DFT results

We ran PBE0 on GaAlB2P4 (space group Pm) (-0.8% biaxial strain in the (100) plane) and found that its softest optical mode frequency at q = 0 (negative if unstable) is 93.34 cm-1.
We ran DFT-PBEsol on the Sr-Co-Ga compound SrCo2Ga2 (space group No. 139) (remark: without LO-TO splitting) and found that its top zone-centre optical mode is 287 cm-1.
We ran DFT-HSE06 on Pb4CdSTe4 (space group No. 166) and found that its calculated band gap Eg is 0.9 eV.
We ran SevenNet-0 (machine-learned potential) on the Ti-Mo-Zn compound TiMoZn4 (space group No. 216) and found that its bulk modulus K is 130 GPa.
When the Ti-Nb-Al compound TiNb2Al2 (space group No. 127) is calculated with HSEsol+SOC, the volume is 17 A^3/atom.
We ran DFT-HSE06 on Ga3AlP2As2 (space group No. 160) and found that its calculated band gap Eg is 2.0 eV.
When double perovskite Sr2MgMoO6 (space group No. 87) is calculated with r²SCAN+D3(BJ), the ΔHf is -2.9 eV/atom.
When MgGeN2 (space group No. 194) (fixed FeGeN2 cell) is calculated with PET-OMat-S (machine-learned potential) (remark: without LO-TO splitting), the top zone-centre optical mode is 960 cm-1.